compound	system	functional	remark	result
interstitial O near the a-Al2O3/a-In3GaZn2O8 interface	2.5 Å into the amorphous In3GaZn2O8 from interface 2, bonded to 1 Ga + 2 In + 1 Zn at charge +1, bonded to 3 In + 1 Zn at charge -2	HISS	one site in one model; the glass itself may hold the carrier; the same calculation in HSE06 missed its lab check	(0/-2) charge transition level above the VBM of amorphous In3GaZn2O8 2.41 eV
near-interface Ga_Hf in an a-HfO2/a-In3GaZn2O8 stack	1.9 Å into the amorphous HfO2 from interface 1, at a site bonded to 8 O	DFT-r2SCAN	one site in one model; includes a wider rearrangement of the stack; involves a charge at which the stack's own anions bond to each other; not converged with the cell's size; the same calculation in HSE06 missed its lab check	(+1/-1) charge transition level above the VBM of amorphous In3GaZn2O8 0.40 eV